First-principles data

Task: estimate the r2SCAN meta-GGA result for Co interstitial migration in wurtzite GaN (charge state +2, unpaired electrons: 3).
Answer: migration barrier within the (0 0 1) plane 1.19 eV and 3D migration energy Em (upper bound) 1.39 eV

Task: estimate the r2SCAN meta-GGA result for La migration by the interstitial mechanism in C in Fd-3m (diamond-cubic, charge +3) (remark: In r2SCAN, with 2 unpaired electrons, a form that isn't compact lies up to 1.6 eV below the one that the barrier counts from).
Answer: 3D migration barrier 3.01 eV

Task: estimate the RPA+ on HSE06's orbitals result for H interstitial migration in zinc blende GaSb (charge state +1).
Answer: 3D migration barrier 0.53 eV

Q: What does r²SCAN on a learned potential's paths give for Cu vacancy migration in triclinic CuWO₄ (ion charge: 2, path: the easiest)?
A: The activation energy for migration is 1.43 eV.